Computed values

With r²SCAN, we obtain for orthorhombic Zr4PN2 (No. 63) a formation energy per atom of -1.57 eV per atom.
Calculations on orthorhombic MoBa2N3 (No. 64) with r²SCAN yield a Drude plasma energy ħΩ_p of 2.11 eV, an RMS Fermi velocity of 2.96 ×10⁵ m/s, a product of electrical resistivity ρ and carrier mean free path λ of 35.5 ×10⁻¹⁶ Ω m², an ωp,min of 1.09 eV, a maximum plasma frequency of 3.29 eV and a best-axis ρλ of 15.5 ×10⁻¹⁶ Ω m².
Calculations on PmPuBr5 (P21/m) with r²SCAN+rVV10 shifted to the HSE06 gap yield a long-wavelength refractive index of 2.80, an ion-clamped dielectric constant of 7.83, an index of refraction at 589 nm of 2.12, an optical birefringence (λ → ∞) of 0.983, a birefringence at 589 nm of 0.399 and a direct absorption edge (α = 1 μm⁻¹) of 0.61 eV.
Calculations on tetragonal Al2HgO4 (No. 82) with r²SCAN shifted to the HSE06 gap yield an ordinary refractive index at 589 nm of 1.86 and a refractive index nc at 589 nm of 1.81.
With r²SCAN+rVV10 shifted to the HSE06 gap, we obtain for monoclinic HgK2Se2 (No. 12) a refractive index along the b axis at 589 nm of 1.85, a RI at 589 nm (vibration direction 16° from a) of 1.87 and a n (λ = 589 nm, E at 33° to c) of 2.52.
Calculations on LaPdAu4 (P-6m2) with r²SCAN yield an imaginary part of the dielectric constant due to interband transitions at 3 eV of 9.8 and an imaginary part of the dielectric constant due to interband transitions at 5 eV of 5.7.
With r²SCAN, we obtain for orthorhombic InHf2B2 (No. 65) a 450 nm reflectance of 53 %, a 550 nm reflectance of 51 %, a 633 nm reflectance of 49 % and a 650 nm reflectance of 48 %.
With r²SCAN+U, we obtain for BiNiIn2O6 (R3) an elastic modulus c11 of 258 GPa, an elastic modulus c12 of 138 GPa, an elastic modulus c13 of 110 GPa, an elastic modulus c33 of 196 GPa, an elastic modulus c44 of 60.1 GPa and an elastic modulus c14 of 4.2 GPa.
With r²SCAN, we obtain for rhombohedral Cr3Mn4Se8 (No. 166) a net magnetization of 0.66 μB per atom.
With r²SCAN, we obtain for tetragonal Ga2ZnNiY (No. 119) an energy width ΔE of the hyperbolic window of 0.00 eV and an average interband ε₂ between 800 and 2500 nm of 25.
With r²SCAN, we obtain for hexagonal Ti2Ge (No. 189) an unscreened free-carrier plasma energy ħω_p of 2.65 eV, a lowest unscreened intraband plasma energy over electric-field directions of 1.64 eV, a ħω of the lowest plasmon of 18.17 eV, a plasmonic quality factor −ε1/ε2 at 633 nm of 0.30, a solar absorptance of an opaque sample of 45 % and a luminous transmittance of a 10 nm thick film of 34 %.
With r²SCAN, we obtain for cubic AlAg2Li (No. 225) an Ag 4d PDOS at EF (states/eV/Ag atom) of 0.057 and an Al 3p PDOS at EF (states/eV/Al atom) of 0.58.
Calculations on Cu4HfSe4 (I-42m) with r²SCAN with spin–orbit coupling yield an energy separation of the spin-split valence bands of 0.00 meV and an energy separation of the spin-split conduction bands of 0.00 meV.
Calculations on hexagonal GaInSe3 (No. 169) with r²SCAN+rVV10 yield a conduction-band density-of-states effective mass of 0.17 m_0, a NC (300 K) of 1.7e+18 per cm³, a splitting between the lowest and second-lowest conduction bands of 0.31 eV, a hole effective mass mp* of 2.2 m_0, a hole DOS mass mdh of 4.4 m_0 and an effective valence band density of states (300 K) of 2.3e+20 per cm³.
With r²SCAN, we obtain for Ti3Fe5P4 (Pm) a G of 108 GPa, a Young's modulus of 267 GPa, a Poisson's ratio (μ) of 0.24, a density of 6.22 g/cm3, a bulk modulus under hydrostatic loading of 171 GPa and an elastic anisotropy (universal index) of 0.17.
With r²SCAN, we obtain for NbGa2Al (I4/mmm) a 4d orbital population per Nb atom (occupied states) of 4.7, a band center ε_4d − EF of occupied Nb states of -2.55 eV, a 4s orbital population per Ga atom (occupied states) of 0.9, a band center ε_4s − EF of occupied Ga states of -7.38 eV, a 4p orbital population per Ga atom (occupied states) of 2.2 and a band center ε_4p − EF of occupied Ga states of -4.24 eV.
With r²SCAN+rVV10, we obtain for monoclinic Ce2TlCs3Te6 (No. 12) an energy offset between the first and second valence bands of 0.36 eV.
With r²SCAN, we obtain for Sr2Pd3ZnSb4 (P-4m2) a Sr 4d PDOS at EF (states/eV/Sr atom) of 0.20, a Pd 4d PDOS at EF (states/eV/Pd atom) of 0.27, a Zn 3d PDOS at EF (states/eV/Zn atom) of 0.009, a Sb 5s PDOS at EF (states/eV/Sb atom) of 0.037 and a Sb 5p PDOS at EF (states/eV/Sb atom) of 0.39.
Calculations on triclinic FrHS2O7 (No. 2) with HSE06 yield a calculated band gap of 7.24 eV.
Calculations on hexagonal Bi3In3Sc10 (No. 189) with r²SCAN yield a mean Bader atomic volume of scandium of 15.1 Å3, a mean Bader atomic volume of indium of 38.6 Å3 and a mean Bader atomic volume of bismuth of 39.5 Å3.
Calculations on tetragonal Ga2GePo (No. 122) with r²SCAN+rVV10 yield a 4p orbital population per Ge atom (occupied states) of 2.9, a band center ε_4p − EF of occupied Ge states of -3.00 eV, a 6p orbital population per Po atom (occupied states) of 4.0 and a band center ε_6p − EF of occupied Po states of -3.13 eV.
With r²SCAN, we obtain for tetragonal In2PdTi3 (No. 123) a normalized volume derivative of the magnetic moment, (V/M)(dM/dV) of 1.15 and a bulk modulus under hydrostatic loading of 110 GPa.
Calculations on monoclinic Zn3W4Sc2C3 (No. 15) with r²SCAN yield a Drude plasma energy ħΩ_p of 2.60 eV, an RMS Fermi velocity of 2.92 ×10⁵ m/s, a product of electrical resistivity ρ and carrier mean free path λ of 23.2 ×10⁻¹⁶ Ω m², an ωp,min of 1.94 eV, a maximum plasma frequency of 2.88 eV and a best-axis ρλ of 18.7 ×10⁻¹⁶ Ω m².
With r²SCAN+rVV10 shifted to the HSE06 gap, we obtain for BaLaCuS3 (Pnma) a na(589 nm) of 2.46, a refractive index along the b axis at 589 nm of 2.60 and a refractive index nc at 589 nm of 2.62.